At the r2SCAN+rVV10 on rescaled r2SCAN geometries level, P trapped at a vacancy of Ni in Ni2Al3 (P-3m1) (P next to 8 Al and 3 Ni) (remark: not checked against measurements) shows a ZPE-uncorrected E_bind(P_i–vacancy) with attraction taken as positive of 0.95 eV and a P–vacancy binding energy (relative to interstitial P, positive for attraction, with r2SCAN ZPE correction) of 0.96 eV.